Computed values

According to r2SCAN+rVV10, Br2Cl2CsGeTl in I4mm has a field gradient Vzz (Cs) of 0.56 ×10²¹ V/m², a field gradient's asymmetry (Cs) of 0.00, a quadrupole coupling size (Cs) of 0.046 MHz, a highest NQR line (Cs) of 0.010 MHz, a field gradient Vzz (Tl) of -11.2 ×10²¹ V/m² and a field gradient's asymmetry (Tl) of 0.00.
At the r²SCAN level, GdCuSnSe2S in Cmcm shows a volume of 23.0 Å³/atom.
According to r2SCAN+rVV10 shifted to the HSE06 gap, AgAuBr6Rb2 in I4/mmm has a refractive index at 589 nm (across c) of 1.37 and a refractive index at 589 nm (along c) of 3.09.
At the r2SCAN+U level, F4SrV in C2/c shows a gap slope with pressure of 33.7 meV/GPa, a theoretical gap slope with log volume of -2.31 eV, a theoretical least direct gap slope with log volume of -2.41 eV, a log moment slope with log volume of 0.05 and a hydrostatic bulk modulus of 68.5 GPa.